{"formula": "surface reaction BH2N(C(CH3)(NCH3))(CH3)(ads) → BHN(C(CH3)(NCH3))(CH3)(ads) + H(ads) on Ru(10-15)", "xc": "r2SCAN+rVV10//rev-vdW-DF2", "remark": "not checked against measurements; a bond is so stretched that an adsorbate may be little more than its pieces", "Δ_rE for separately adsorbed species [eV]": -0.37}
{"formula": "dissociation of adsorbed SiF into adsorbed F and Si on Mo(321)", "xc": "r2SCAN+rVV10//rev-vdW-DF2", "remark": "not checked against measurements", "Δ_rE for separately adsorbed species [eV]": -0.84}
{"formula": "loss of one H atom from adsorbed CH2N to the Ir(111) surface, leaving HCN* and H*", "xc": "optB88-vdW//rev-vdW-DF2", "remark": "not checked against measurements", "Δ_rE for separately adsorbed species [eV]": 0.30}
{"formula": "CH2C(O)CHN(CH2)CH2O* fragmentation step giving CH2NCHC(CH2)O* + HCHO* on an Cu(111) slab", "xc": "rev-vdW-DF2", "remark": "not checked against measurements", "Δ_rE for separately adsorbed species [eV]": 0.73}
{"formula": "the reaction SiHI3* → SiHI2* + I* on Si-terminated C54-TiSi2(111)", "xc": "RPBE//rev-vdW-DF2", "remark": "not checked against measurements", "Δ_rE for separately adsorbed species [eV]": -1.02}
{"formula": "amorphous SiO2 surface bearing 4.1 OH groups per nm²", "case": "reaction [C4H12NSi]* + Mo(C6H6)2 → [C4H12NSi]Mo(C6H6)* + C6H6 at a full inhibitor layer of bis(dimethylamino)dimethylsilane (bound by SiMe2(NMe2)2 + H* → SiC4H12N* + C2H7N; 2.1 per nm²), less one molecule per cell,, 1.45 nm² cell", "xc": "HSE06-D3(BJ)//r2SCAN+rVV10", "remark": "not checked against measurements; a structure isn't fully relaxed; one patch of a glass that a learned potential made; the reference layer relaxed to a lower form; the slab has a lower form", "ΔE, separated reactants → adsorbed products [eV]": 1.28, "reaction energy including product desorption, relative to the separated reactants [eV]": 1.87}
{"formula": "4H-SiC (000-1) surface with the remaining sites H-covered", "case": "reaction PH2* → PH* + H* (decomposition of an adsorbed fragment; the group's H moves to a surface C atom that is two bonds from its site) at two neighbouring top atoms (C-PH2 and bare C), 0.98 nm² cell", "xc": "r2SCAN+rVV10", "remark": "not checked against measurements", "reaction energy ΔE [eV]": -0.95}
{"formula": "W(110) (clean surface)", "case": "reaction SiH2(NEt2)2 → SiH(NEt2)2* + H* (SiH2(NEt2)2 = bis(diethylamino)silane) at a full inhibitor layer of butanethiol (bound by BuSH → C4H9* + S* + ½ H2; 2.7 per nm²), 1.48 nm² cell", "xc": "rev-vdW-DF2//r2SCAN+rVV10", "remark": "not checked against measurements; the inhibitors move aside, over an unknown barrier", "ΔE, separated reactants → adsorbed products [eV]": -0.74}
{"formula": "reaction Co(Me-amd)2* → Co(CH3NC(CH3)NCH2)(Me-amd)* + H* on Co(0001)", "case": "Me-amd: N,N'-dimethylacetamidinate", "xc": "r2SCAN+rVV10//rev-vdW-DF2", "remark": "this method puts whole depositions too far uphill; its magnetic state may differ from rev-vdW-DF2's; may be bound too weakly, as this method favours another spin", "Δ_rE for separately adsorbed species [eV]": 0.13}
{"formula": "Co(CO)* → Co* + CO* on the Co/Si-terminated CoSi(100) surface", "xc": "RPBE//rev-vdW-DF2", "remark": "this method puts whole depositions too far uphill", "Δ_rE for separately adsorbed species [eV]": -0.01}
{"formula": "ligand detachment step [Al(N(CH3)2)(Me-amd)]_ad → [Al(N(CH3)2)]_ad + [Me-amd]_ad on the Al/Ir-terminated IrAl(110) slab", "case": "Me-amd: N,N'-dimethylacetamidinate", "xc": "RPBE//rev-vdW-DF2", "remark": "this method puts whole depositions too far uphill", "Δ_rE for separately adsorbed species [eV]": 0.41}
{"formula": "the reaction CHCHC* → CCHC* + H* on Rh(111) precovered with 4.0 N per nm²", "case": "1.01 nm² cell", "xc": "rev-vdW-DF2", "remark": "not checked against measurements", "Δ_rE for separately adsorbed species [eV]": 0.53}